First-principles data

| Crystal | Case | Theory | Remark | Arrhenius Ea of defect diffusivity D, charge +1, 100–400 °C [eV] | log10 of the diffusion pre-exponential factor D0 in cm²/s, charge state +1, 100 to 400 °C |
|---|---|---|---|---|---|
| interstitial H in amorphous In-Ga-Sn oxide (In:Ga:Sn = 4:1:1) | 155-atom sample no. 4 | r2SCAN + transition-state theory | a learned potential made the glass; the activation energy is too high, to judge by measurements on In-Ga-Zn oxides | 1.31 | -1.3 |